DFT results

Task: estimate the r2SCAN meta-GGA result for CaGeF6 (R-3) (at 300 K).
Answer: κL,a 1.6 W m⁻¹ K⁻¹, phonon thermal conductivity along b 1.6 W m⁻¹ K⁻¹ and κL along c 2.3 W m⁻¹ K⁻¹

Q: What does r2SCAN+rVV10 give for CdI2-type hafnium ditelluride (300 K)?
A: The κL,a is 7.6 W m⁻¹ K⁻¹, the phonon thermal conductivity along b is 7.6 W m⁻¹ K⁻¹ and the κL along c is 1.3 W m⁻¹ K⁻¹.

Task: estimate the r2SCAN meta-GGA result for Cu₂F₅ (C2/c, No. 15) (300 K).
Answer: lattice contribution to the thermal conductivity 5.1 W m⁻¹ K⁻¹, isotopically pure lattice thermal conductivity 5.1 W m⁻¹ K⁻¹, lattice thermal conductivity of a polycrystal with 100 nm grains 4.0 W m⁻¹ K⁻¹, lattice component of thermal diffusivity 1.6 mm²/s, isochoric heat capacity Cv 3.16 MJ/(m³ K) and heat-capacity-weighted anharmonic linewidth-to-frequency ratio in percent 2.8

Task: estimate the r2SCAN meta-GGA result for Ba₄Hf₃TiO₁₂ (Amm2, No. 38) (300 K).
Answer: κL,a 4.6 W m⁻¹ K⁻¹, phonon thermal conductivity along b 6.2 W m⁻¹ K⁻¹ and κL along c 6.1 W m⁻¹ K⁻¹

Task: estimate the r2SCAN+U result for ilmenite-type MnSnO3 (R-3) (at 600 K).
Answer: lattice contribution to the thermal conductivity 4.0 W m⁻¹ K⁻¹, isotopically pure lattice thermal conductivity 4.0 W m⁻¹ K⁻¹, lattice thermal conductivity of a polycrystal with 100 nm grains 3.0 W m⁻¹ K⁻¹, lattice component of thermal diffusivity 1.3 mm²/s, isochoric heat capacity Cv 3.20 MJ/(m³ K) and heat-capacity-weighted anharmonic linewidth-to-frequency ratio in percent 4.3

Task: estimate the r2SCAN+U result for Nd3FeO6 (Cmc21) (at 300 K).
Answer: lattice contribution to the thermal conductivity 4.4 W m⁻¹ K⁻¹, isotopically pure lattice thermal conductivity 4.4 W m⁻¹ K⁻¹, lattice thermal conductivity of a polycrystal with 100 nm grains 2.8 W m⁻¹ K⁻¹, lattice component of thermal diffusivity 2.0 mm²/s, isochoric heat capacity Cv 2.25 MJ/(m³ K) and heat-capacity-weighted anharmonic linewidth-to-frequency ratio in percent 2.2

Measurements on Al0.5Ga0.5As (alloy, F-43m) find a thermal conductivity of 11 W/(m K) (alloy).
Task: estimate the r2SCAN meta-GGA result for CuPt-ordered GaAlAs₂ (R3m, No. 160) (300 K).
Answer: κL,a 46 W m⁻¹ K⁻¹, phonon thermal conductivity along b 46 W m⁻¹ K⁻¹ and κL along c 39 W m⁻¹ K⁻¹

Task: estimate the r2SCAN+rVV10 result for ScH2Br (R-3m) (at 300 K).
Answer: κL,a 9.5 W m⁻¹ K⁻¹, phonon thermal conductivity along b 9.5 W m⁻¹ K⁻¹ and κL along c 1.7 W m⁻¹ K⁻¹

Q: What does r2SCAN+rVV10 give for alpha-V2O5 (Pmmn) (at 600 K)?
A: The κL,a is 5.7 W m⁻¹ K⁻¹, the phonon thermal conductivity along b is 3.2 W m⁻¹ K⁻¹ and the κL along c is 2.1 W m⁻¹ K⁻¹.

Task: estimate the r2SCAN meta-GGA result for KCuO₂ (potassium cuprate(III)) (Cmcm, No. 63) (300 K).
Answer: κL,a 2.0 W m⁻¹ K⁻¹, phonon thermal conductivity along b 3.1 W m⁻¹ K⁻¹ and κL along c 14 W m⁻¹ K⁻¹

Task: estimate the r2SCAN+rVV10 result for InOBr (indium oxybromide) (Pmmn, No. 59) (300 K).
Answer: κL,a 7.3 W m⁻¹ K⁻¹, phonon thermal conductivity along b 7.0 W m⁻¹ K⁻¹ and κL along c 0.67 W m⁻¹ K⁻¹

Q: What does r2SCAN+rVV10 give for CuSeO3 (P21/c) (at 300 K)?
A: The lattice contribution to the thermal conductivity is 4.4 W m⁻¹ K⁻¹, the isotopically pure lattice thermal conductivity is 4.5 W m⁻¹ K⁻¹, the lattice thermal conductivity of a polycrystal with 100 nm grains is 3.2 W m⁻¹ K⁻¹, the lattice component of thermal diffusivity is 1.9 mm²/s, the isochoric heat capacity Cv is 2.38 MJ/(m³ K) and the heat-capacity-weighted anharmonic linewidth-to-frequency ratio in percent is 2.4.

Q: What does r2SCAN+rVV10 give for La₂NI₃ (C2/m, No. 12) (600 K)?
A: The lattice contribution to the thermal conductivity is 0.84 W m⁻¹ K⁻¹, the isotopically pure lattice thermal conductivity is 0.84 W m⁻¹ K⁻¹, the lattice thermal conductivity of a polycrystal with 100 nm grains is 0.75 W m⁻¹ K⁻¹, the lattice component of thermal diffusivity is 0.69 mm²/s, the isochoric heat capacity Cv is 1.21 MJ/(m³ K) and the heat-capacity-weighted anharmonic linewidth-to-frequency ratio in percent is 7.3.

Q: What does r2SCAN+U give for La₂MnGaO₆ (P2₁/c, No. 14) (300 K)?
A: The κL,a is 4.7 W m⁻¹ K⁻¹, the phonon thermal conductivity along b is 4.1 W m⁻¹ K⁻¹ and the κL along c is 4.3 W m⁻¹ K⁻¹.

Q: What does r2SCAN meta-GGA give for Ga₄SnO₇ (Pmn2₁, No. 31) (300 K)?
A: The κL,a is 3.2 W m⁻¹ K⁻¹, the phonon thermal conductivity along b is 3.7 W m⁻¹ K⁻¹ and the κL along c is 4.1 W m⁻¹ K⁻¹.

Q: What does r2SCAN meta-GGA give for ZnAl4As4Se (R3m) (at 300 K)?
A: The κL,a is 28 W m⁻¹ K⁻¹, the phonon thermal conductivity along b is 28 W m⁻¹ K⁻¹ and the κL along c is 15 W m⁻¹ K⁻¹.